DFT results

Calculations on BiSbS3 (R3m, no. 160) with PET-OMAD-S+D3(BJ) (machine-learned potential) (remark: without LO-TO splitting) yield a highest zone-center phonon of 282 cm⁻¹. Calculations on ordered Cd0.5Zn0.5S0.5Se0.5 (P3m1, no. 156) (on the lattice of HgZnSSe) with r²SCAN (remark: without LO-TO splitting) yield a highest zone-center phonon of 290 cm⁻¹.